Ca₂AlTaO₆ (I4/m, no. 87), -2% uniaxial strain along [100]; SevenNet-l3i5 (machine-learned potential); energy relative to the unstrained cell 3.200 meV/atom; uniaxial stress, positive in tension -4.485 GPa
wurtzite InAs (P63mc); PBE; bulk modulus 48 GPa; vs lab value: InAs (F-43m): bulk modulus = 61 GPa
AlBN₂ (P3m1, no. 156), +0.75% shear strain between [1-100] and [11-20]; PET-MAD-S 1.6 (machine-learned potential); lowest optical phonon at the zone centre (negative if imaginary) 317.7 cm⁻¹
ZrAl (P4/mmm, no. 123); PBEsol+SOC; density of states within about 0.2 eV of the Fermi level 0.763 states/eV per atom; mean Fermi velocity 4.822 10⁵ m/s